Calculated properties

Crystal; Case; Method; Remark; Result
CH3CH2I* → CH2CH2I* + H* on Ir(111) with 2.5 nm⁻² of preadsorbed N,N'-dimethylacetamidinate; 1.61 nm² cell, Me-amd: N,N'-dimethylacetamidinate; rev-vdW-DF2; -; "C-H separation at the saddle point for the dissociating bond 1.43 Å; imaginary frequency of the transition state (magnitude, rigid slab) 764 cm^-1; Bader charge on the adsorbate in the transition state (net) -0.11 e; ZPE correction to Ea,fwd -0.13 eV"
the reaction (CH3)3CNH2* + O* → CH3C(CH2)(CH3)NH2* + OH* on Mo(110) precovered with 10.7 O per nm²; 1.12 nm² cell; rev-vdW-DF2; "the layer has a lower arrangement that the search missed; the layer rearranges into a higher form than its reference, and a lower one may exist"; "C-H separation at the saddle point for the dissociating bond 1.48 Å; dTS(H-O), forming bond 1.19 Å; imaginary frequency of the transition state (magnitude, rigid slab) 1226 cm^-1; Bader charge on the adsorbate in the transition state (net) -0.78 e; ZPE correction to Ea,fwd -0.16 eV"
cleavage of CH3N* into CH2N* and H* on the Al/Cu-terminated (101) surface of θ-phase CuAl2; -; rev-vdW-DF2; -; "C-H separation at the saddle point for the dissociating bond 1.67 Å; imaginary frequency of the transition state (magnitude, rigid slab) 780 cm^-1; Bader charge on the adsorbate in the transition state (net) -1.54 e; ZPE correction to Ea,fwd -0.19 eV"
the reaction (CH3)2NNH2* → CH3N(CH2)NH2* + H* on Ru(0001) precovered with 0.6 cymene per nm²; 1.59 nm² cell, cymene: p-cymene; rev-vdW-DF2; -; "C-H separation at the saddle point for the dissociating bond 1.45 Å; imaginary frequency of the transition state (magnitude, rigid slab) 950 cm^-1; Bader charge on the adsorbate in the transition state (net) -0.01 e; ZPE correction to Ea,fwd -0.16 eV"